DFT results

formula & symmetry & theory & energy relative to the composition-weighted average of SiO$_2$ and GeO$_2$ in their Fd$\bar{3}$m forms [meV atom⁻¹] \\
\hline
SiGeO4 & F-43m & rigid-ion Morse (force field) & 6.341 \\